A surface O atom (bonded to Ga, and to Si of the adsorbate; 0.4 Å below the adsorbate-free surface's top heavy atom; one of 2 alike) beside the adsorbed product of the step O-H* + O-SiHCl2* → (O)2SiHCl* + HCl (earlier: SiHCl3 binds at O-H and loses Cl as HCl) on a-InGaZnO₄ functionalized with OH at 6.9 groups/nm² (adsorption density 0.86 nm⁻²) was studied in r2SCAN ΔSCF on r2SCAN+rVV10 geometries (remark: its lab check passed, but had no case like this; one small patch, and a learned potential made the glass; the surface is metastable, as it has a lower form; the product may have lower forms), where its core-level O 1s binding energy (from the vacuum level of the adsorbate-free surface, calibrated to one measured line) equals 535.99 eV, its core-level O 1s binding-energy shift (relative to the substrate's own line) equals 1.44 eV, its initial-state part of the O 1s shift (relative to the substrate's own line) equals 0.30 eV and its final-state (screening) part of the O 1s shift (relative to the substrate's own line) equals 1.14 eV.
Within r2SCAN ΔSCF on r2SCAN+rVV10 geometries, an O atom (in ClMoO2; bonded to Mo, and to Hf of the surface) of the adsorbed product of the step O-H* + MoO2Cl2 → O-MoO2Cl* + HCl on hydroxylated monoclinic HfO₂(001) surface (7.6 bridging OH/nm²) (adsorption density 0.95 nm⁻²) (remark: its lab check passed, but had no case like this; the product may have lower forms) is found to have a core-level O 1s binding energy (from the vacuum level of the adsorbate-free surface, calibrated to one measured line) of 536.05 eV, a core-level O 1s binding-energy shift (relative to the substrate's own line) of 0.75 eV, an initial-state part of the O 1s shift (relative to the substrate's own line) of 1.03 eV and a final-state (screening) part of the O 1s shift (relative to the substrate's own line) of -0.28 eV.
A surface O atom (bonded to Si, and to Mo of the adsorbate; 0.4 Å below the adsorbate-free surface's top heavy atom) beside the adsorbed product of the step O-H* + O-Mo(NtBu)2(NMe2)* → (O)2Mo(NtBu)2* + HNMe2 (earlier: Mo(NtBu)2(NMe2)2 binds at O-H and loses NMe2 as HNMe2) on a-SiO₂ functionalized with OH at 4.1 groups/nm² (adsorption density 0.69 nm⁻²) was studied in r2SCAN ΔSCF on r2SCAN+rVV10 geometries (remark: its lab check passed, but had no case like this; one small patch, and a learned potential made the glass; the surface is metastable, as it has a lower form; the product may have lower forms), where its core-level O 1s binding energy (from the vacuum level of the adsorbate-free surface, calibrated to one measured line) equals 536.77 eV, its core-level O 1s binding-energy shift (relative to the substrate's own line) equals -1.44 eV, its initial-state part of the O 1s shift (relative to the substrate's own line) equals -0.59 eV and its final-state (screening) part of the O 1s shift (relative to the substrate's own line) equals -0.85 eV.
Within r2SCAN ΔSCF on r2SCAN+rVV10 geometries, an O atom (in a molecule with no bond to the surface; bonded to C; accepting 2 H bonds from O) of intact adsorbed acetylacetone (enol) on hydroxyl-covered (0001) face of alpha-Al₂O₃ bearing 15.3 bridged OH groups per square nanometre (adsorption density 0.73 nm⁻²) (remark: less sure, as electrons probably drifted into a level that the hole pulls down) is found to have a core-level O 1s binding energy (from the vacuum level of the adsorbate-free surface, calibrated to one measured line) of 536.44 eV, a core-level O 1s binding-energy shift (relative to the substrate's own line) of 2.20 eV and a final-state (screening) part of the O 1s shift (relative to the substrate's own line) of 0.14 eV.
Within PBEsol ΔSCF on r2SCAN+rVV10 geometries, an O atom (bonded to C, and to Ru of the surface; one of 3 alike) of intact adsorbed W(CO)6 on Ru(0001) with a quarter monolayer of atomic oxygen adsorbed at hcp hollows in a (2×2) arrangement (adsorption density 0.99 nm⁻²) (remark: its lab check passed, but had no case like this; at best metastable, as a reacted form is lower) is found to have a core-level O 1s binding energy (from the Fermi level, calibrated to one measured line) of 531.31 eV.
An O atom (bonded to 3 Hf at 2.08 to 2.23 Å; 2.3 Å from the defect's centre; 3.6 Å into the monoclinic HfO2(010) from the electrode's outer plane) at H on O's site (1.8 Å into the monoclinic HfO2(010) from the electrode's outer plane) in a stack of TiN(001)/monoclinic HfO₂(010)/TiN(001) capacitor was studied in LAK ΔSCF on r2SCAN geometries (remark: atoms' shifts narrowly missed their lab check; one small model of the interface; the stack has a lower, rebuilt form; the oxide's binding energies are probably too high), where its core-level O 1s binding energy (from the Fermi level, calibrated to one measured line) equals 531.16 eV.
An O atom (bonded to C; 4.3 Å above the adsorbate-free surface's top heavy atom; one of 3 alike) of intact adsorbed W(CO)6 on unpassivated silicon (100) in the p(2×2) tilted-dimer structure (adsorption density 0.85 nm⁻²) was studied in r2SCAN ΔSCF on r2SCAN+rVV10 geometries (remark: its lab check passed, but had no case like this; at best metastable, as a reacted form is lower; less sure, as electrons probably drifted into a level that the hole pulls down), where its core-level O 1s binding energy (from the vacuum level of the adsorbate-free surface, calibrated to one measured line) equals 538.56 eV.
Within r2SCAN ΔSCF on r2SCAN+rVV10 geometries, an O atom (bonded to H and C, and to W of the surface) of intact adsorbed EtOH on clean W(110) (adsorption density 0.88 nm⁻²) (remark: its lab check passed, but had no case like this) is found to have a core-level O 1s binding energy (from the Fermi level, calibrated to one measured line) of 533.55 eV.
Within r2SCAN ΔSCF on r2SCAN+rVV10 geometries, a surface O atom (bonded to H and Zn, and to Zn of the adsorbate; donating an H bond to O; 0.5 Å above the adsorbate-free surface's top heavy atom) beside the adsorbed product of the step O-ZnEt* + H2O → O-Zn(OH)* + C2H6 (earlier: ZnEt2 binds at O-H and loses Et as C2H6) on hydroxylated wz-ZnO(0001) (5.6 μ-OH nm⁻²) (adsorption density 0.92 nm⁻²) (remark: its lab check passed, but had no case like this; the slab has an unscreened polarization field; the slab's own field lowers the top's lines by roughly 0.2 eV against the substrate's; the product may have lower forms) is found to have a core-level O 1s binding energy (from the vacuum level of the adsorbate-free surface, calibrated to one measured line) of 534.16 eV, a core-level O 1s binding-energy shift (relative to the substrate's own line) of 0.89 eV and an initial-state part of the O 1s shift (relative to the substrate's own line) of -0.10 eV.
An O atom (bonded to H and C, and to Ir of the surface; donating an H bond to O) of intact adsorbed hexafluoroacetylacetone (enol) on bare Ir(111) (coverage 0.98 per nm²) was studied in r2SCAN ΔSCF on r2SCAN+rVV10 geometries (remark: its lab check passed, but had no case like this), where its core-level O 1s binding energy (from the Fermi level, calibrated to one measured line) equals 532.17 eV.